According to r²SCAN with spin–orbit coupling, Cs₃Sn₂Br₄Cl₃ (Immm) has an E_g (r2SCAN+SOC) of 0.98 eV. According to r²SCAN with spin–orbit coupling, K₂TlPaF₈ (I4̄m2) has an E_g (r2SCAN+SOC) of 3.21 eV. At the r²SCAN with spin–orbit coupling level, LiTaCl₆ (P3̄1m) shows an E_g (r2SCAN+SOC) of 2.85 eV. At the r²SCAN with spin–orbit coupling level, Fr2LiBiBr6 (Fm-3m) shows an E_g (r2SCAN+SOC) of 2.39 eV. According to r²SCAN with spin–orbit coupling, C₂₀H₁₂FeN₈Pd (P1̄) has an E_g (r2SCAN+SOC) of 1.67 eV. At the r²SCAN with spin–orbit coupling level, Na₂OsO₅ (Cc) shows an E_g (r2SCAN+SOC) of 1.79 eV. At the r²SCAN with spin–orbit coupling level, CsY₂InS₄ (P6̄m2) shows an E_g (r2SCAN+SOC) of 1.77 eV. At the r²SCAN with spin–orbit coupling level, Cs₂KSc₃F₁₂ (R3̄m) shows an E_g (r2SCAN+SOC) of 7.03 eV.